TM predicts that intermetallic Ag₇Al (space group #47) has a density of states within about 0.4 eV of the Fermi energy of 0.276 states/eV per atom.

DFT (PBEsol) predicts that the (010) surface of V3B4 (space group Immm) (7.5 Å film) has a surface energy γ of 4.50 J m⁻².

r2SCAN meta-GGA predicts that a neutral rhodium antisite on the palladium site (site 1 of 3) in intermetallic Ca₄RhPd₃ (space group #123) (supercell size: 32 atoms) has an average outward movement of the atoms coordinating the defect site of -0.031 Å and a maximum host-atom displacement of 0.031 Å.

r²SCAN+rVV10 gives a (010) slab of titanium cobalt phosphide (TiCoP) (space group #62) (3.5 Å thick layer) a surface energy γ of 2.88 J m⁻².

r²SCAN+rVV10 predicts that a neutral vacant selenium site (site 3 of 3) in Pt₂Se₃Te (space group #10) (supercell size: 24 atoms, reference: pure elements) has a defect formation enthalpy ΔHf of 2.11 eV.

r2SCAN meta-GGA predicts that gallium substituting for antimony (site 3 of 3) in lanthanum iridium silver antimonide (La₂Ir₃AgSb₄) (space group #21) (1 out of 12) has a lattice parameter a of 6.584 Å, a length of lattice vector b of 6.564 Å, a lattice parameter c of 10.34 Å, an average distance from the dopant site to its 5 nearest neighbors of 2.548 Å and a lattice volume change on a per-atom basis of -0.970 %.

r²SCAN+D3(BJ)-ATM+SOC predicts that a neutral vacant gallium site (site 3 of 3) in intermetallic Ba₂In₃Ga₄Sn (space group #115) (supercell size: 30 atoms) has a density of states within about 0.4 eV of the Fermi energy of 0.338 states/eV per atom.

OFR2 predicts that Ga₄BNP₄(010) surface (space group #8) (5.4 Å thick layer) has an EA of 4.83 eV.

r2SCAN meta-GGA predicts that a neutral vacant oxygen site (next to 2 Al and 1 Te) in CoAl₂TeO₈ (space group #65) (supercell size: 24 atoms) (remark: doubtful) has a net spin magnetic moment per cell of 7.999 Bohr magnetons and a maximum local spin moment of 3.032 Bohr magnetons.

DFT (PBEsol) gives intermetallic TiPd₇(100) surface (space group #139) (5.8 Å thick layer) a density of states within about 0.2 eV of the Fermi energy of 0.988 states/eV per atom.

DFT-LDA predicts that the (010) surface of MgTe2 (space group Pnnm) (10.6 Å film) (remark: doubtful: it includes the strain energy of another functional's geometry) has a surface energy γ of 0.43 J m⁻².

PET-OMat-S (machine-learned potential) predicts that intermetallic Hf₂RuAu₆ (space group #12) (remark: without LO-TO splitting) has a highest Γ-point phonon frequency of 165 cm^-1.

DFT (PBEsol) gives Fe (space group Fm-3m) a lattice parameter a of 3.425 Å, a ρ_calc of 9.229 g/cm3, a mean NN distance of 2.422 Å and a smallest interatomic separation of 2.422 Å. Experimentally, it has a = 3.59 Å (γ, fcc). Experimentally, Fe (Im-3m) has a density of 7.874 g/cm³ (at STP).

r2SCAN meta-GGA predicts that lead substituting for aluminum (next to 6 Al, 2 Fe and 4 La) in intermetallic LaFeAl₄ (space group #51) (1 out of 16) has a density of states within about 0.4 eV of the Fermi energy of 0.472 states/eV per atom.

r2SCAN meta-GGA gives a (100) slab of cesium lithium lead selenide (CsLiPbSe₂) (space group #12) (7.6 Å thick layer) a calculated smallest valence-to-conduction band gap at the same k-point of 2.039 eV.

HSE06 hybrid DFT gives palladium platinum telluride (Pd₂Pt₃Te) (space group #12) a bulk modulus B0 of 195 GPa.

r2SCAN meta-GGA gives intermetallic Ru₂Al₃(101) surface (space group #139) (12.0 Å thick layer) a work function of 3.91 eV.

EV93 predicts that a (101̄0) thin film of lanthanum aluminum antimonide (La₆AlSb₂) (thickness: approx. 7 Å, indexing: ordered cell, substitution: Y for outermost La) has a work function of 2.72 eV.

MACE-MPA-0 (machine-learned potential) predicts that intermetallic TiNb₂Ru₆Al₃ (space group #71) has an enthalpy of formation of -0.70 eV/atom.

HSE06 hybrid DFT gives a neutral vacant carbon site (site 1 of 2) in Ta₅C₂N₃ (space group #8) (supercell size: 30 atoms, reference: pure elements) (remark: doubtful: it includes the strain energy of another functional's geometry) a defect formation enthalpy ΔHf of 1.86 eV.

HSE06 hybrid DFT predicts that intermetallic Ti₂Ru₄PtAl₃ (space group #160) has a density of states within about 0.2 eV of the Fermi energy of 0.270 states/eV per atom.

r²SCAN+SOC predicts that a (100) slab of titanium rhodium silicide (Ti₂RhSi₂) (space group #127) (12.2 Å thick layer) has a density of states within about 0.2 eV of the Fermi energy of 0.527 states/eV per atom.

vdW-DF gives the (110) surface of MgLaSi2 (space group I41/amd) (4.5 Å film) (remark: doubtful: it includes the strain energy of another functional's geometry) a surface energy γ of 1.02 J m⁻².

DFT (PBEsol) gives strontium substituting for yttrium (6-fold site) in magnesium yttrium oxide (MgY₂O₄) (space group #74) (1 out of 8) a lattice parameter a of 6.599 Å, a length of lattice vector b of 6.707 Å, a lattice parameter c of 8.889 Å, an average distance from the dopant site to its 6 nearest neighbors of 2.405 Å and a lattice volume change on a per-atom basis of 1.661 %.

HSE06 hybrid DFT gives intermetallic MgZrRhIn (space group #216) (remark: doubtful: it includes the strain energy of another functional's geometry) an enthalpy of formation of -0.62 eV/atom.

SCAN+rVV10 predicts that intermetallic Ru₂PtAl₃(101) surface (space group #123) (11.4 Å thick layer) (remark: doubtful: it includes the strain energy of another functional's geometry) has a surface energy γ of 2.93 J m⁻².

HSE06 hybrid DFT gives carbon substituting for phosphorus in BaGaP₂O₈ (space group #12) (1 out of 8) (remark: doubtful: it includes the strain energy of another functional's geometry) a ΔE_sub of 6.93 eV.

HSE12s predicts that the (10-10) surface of BaPt3 (space group R-3m) (5.2 Å film) has a calculated band-gap energy of 0.00 eV.

r2SCAN meta-GGA gives a neutral Ca vacancy in CaTa2O6 (space group C2/m) (36-atom cell, from the pure elements) a defect formation enthalpy ΔHf of 12.04 eV.

HSE06 hybrid DFT gives Ca₂Sc₂Sb₂P(100) surface (space group #139) (7.2 Å thick layer) a density of states within about 0.2 eV of the Fermi energy of 0.355 states/eV per atom.

r2SCAN meta-GGA predicts that indium substituting for germanium (site 4 of 5) in SnGe₅Te₆ (space group #8) (1 out of 15) has a calculated largest gap near EF of 0.308 eV and a calculated gap between the highest occupied and lowest unoccupied levels of 0.000 eV.

r2SCAN meta-GGA gives a neutral germanium antisite on the aluminum site (next to 11 Al and 1 Ge) in aluminum germanide (Al₈Ge) (space group #139) (Ge-rich limit, 27-atom supercell) a defect formation enthalpy ΔHf of 0.68 eV.